HSE06 hybrid DFT predicts that interstitial Mn in galena (PbS) (space group Fm-3m) (remark: this charge state isn't settled) has a nearest-neighbor Mn-S distance (charge state +2) of 2.44 Å.

r²SCAN+rVV10 gives Mn on Sb's site in stibnite Sb2S3 (space group Pnma) (on the 4c site with 5 S neighbours at a mean 2.70 Å) (remark: this charge state isn't settled) a nearest-neighbor Mn-S distance (charge state +1) of 2.21 Å, a displacement of Mn from the lattice site in charge state +1 of 0.52 Å, a nearest-neighbor Mn-S distance (charge state 0) of 2.41 Å, a displacement of Mn from the lattice site in charge state 0 of 0.44 Å, a nearest-neighbor Mn-S distance (charge state -1) of 2.40 Å and a displacement of Mn from the lattice site in charge state -1 of 0.44 Å.